We ran DFT (PBEsol) on OsLiCl6 (R-3, rhombohedral) and found that its volume is 22 Å³ per atom. We ran HSE06 hybrid DFT on C10H14O4Pt (P-1, triclinic) (at 1.5 GPa) and found that its mean electron effective mass is 2.20 electron masses. When Ti6Si2BC (C2/m) (+2% biaxial strain in the (001) plane) is calculated with MACE-MPA-0 (machine-learned potential), the energy relative to the unstrained cell is 9.035 meV/atom and the mean in-plane stress, positive in tension is 5.199 GPa. We ran GW (G0W0@HSE06) on I2Br (C2, monoclinic) (+1% uniaxial strain along [100]) (remark: doubtful: the step to a band edge, which was taken from another method's bands, may not hold here) and found that its calculated band gap is 2.9 eV. We ran r2SCAN+D3(BJ) on C3S2 (Cmce) (+3% shear strain between [100] and [010]) and found that its calculated band gap is 2.0 eV. When Ag3Ti2 (I4/mmm, tetragonal) (at 10 GPa) is calculated with DFT (PBEsol), the volume is 16 Å³ per atom. When Hf3TaSiGe (Aem2) is calculated with HSE03+SOC (remark: doubtful: it includes the strain energy of another functional's geometry), the energy relative to the C2 order is -2.341 meV/atom. When Sn3P4 (P-43m, cubic) (+0.8% biaxial strain in the (111) plane) is calculated with HSE06+BSE, the median energy of the optical transitions is 3.712 eV. We ran PBEsol+D3(BJ) on MgLi2Cl4 (Cmmm, orthorhombic) (remark: doubtful: it includes the strain energy of another functional's geometry) and found that its formation energy is -2.0 eV per atom. When GaY3N4 (C2/m) is calculated with r2SCAN meta-GGA, the mean distance from the Y site to its 6 nearest neighbours is 2.402 Å. When KBrI6 (C2/m) is calculated with HSE06 hybrid DFT, the calculated smallest direct gap is 2.103 eV and the hole mass (harmonic mean over directions) is 1.641 m_e. We ran DFT (PBEsol) on MnCsBr3 (Pm-3m, cubic) (on the lattice of CsMnCl3) and found that its net magnetic moment is 0.0 μB per atom. We ran WC on Al8Cu3NiRu4 (Amm2, orthorhombic) (+1% biaxial strain in the (010) plane) and found that its density of states within about 0.4 eV of the Fermi level is 0.351 states/eV per atom. We ran rev-vdW-DF2 on NbTe2 (P-6m2, hexagonal) and found that its calculated band gap is 0.0 eV. As measured, NbTe2 (phase not stated) has a band gap of 0 eV (metallic, no gap). When CuZn7O8 (P4/mmm, tetragonal) (+1% biaxial strain in the (110) plane) is calculated with r2SCAN meta-GGA, the density of states within about 0.4 eV of the Fermi level is 0.073 states/eV per atom, the spin polarisation near the Fermi level is -80.13 %, the largest spin moment on one atom is 0.643 μB, the energy relative to the unstrained cell is 1.875 meV/atom and the mean in-plane stress, positive in tension is 3.055 GPa. We ran DFT (PBEsol) on GaCd2LiSe4 (I-42m, tetragonal) and found that its formation energy is -0.7 eV per atom.